Simulation summary

12R-PbI2 (space group R-3m); r²SCAN+rVV10; K_0: 14 GPa; vs experiment: PbI2 (CdI2 type, P-3m1): bulk modulus = 15.44 GPa (298 K, adiabatic, Hill average from single-crystal constants, Brillouin scattering)
V₁₂FeSi₃ (space group Pmmm); r²SCAN; K_0: 197 GPa
SrCaMnGaO₅ (space group C2); r²SCAN+U; K_0: 132 GPa
Sr₃Ga₃Al₈ (space group Immm); r²SCAN; K_0: 51 GPa
LaAgGa (space group P-6m2); r²SCAN; K_0: 65 GPa
MgGe₂ (space group R-3m); r²SCAN; K_0: 59 GPa
CaTi2Ga4 (space group I4/mmm); r²SCAN; K_0: 88 GPa
platinum silicide (PtSi) (space group R-3m); r²SCAN; K_0: 172 GPa
Ag₂Ga₂Bi (space group I4/mmm); r²SCAN; K_0: 70 GPa
Pd4Ag5 (space group I4/mmm); r²SCAN; K_0: 136 GPa
Y₃Rh₅Si₂ (space group P4/mbm); r²SCAN; K_0: 142 GPa
zirconium monogermanide (ZrGe) (space group Cmcm); r²SCAN; K_0: 131 GPa
IrZn2 (space group P4/mmm); r²SCAN; K_0: 142 GPa
BiCrSbO₆ (space group P4₂nm); r²SCAN+U; K_0: 183 GPa
La5In2Si (space group Pbam); r²SCAN; K_0: 44 GPa
MgGa2Te4 (space group I-4); r²SCAN+rVV10; K_0: 32 GPa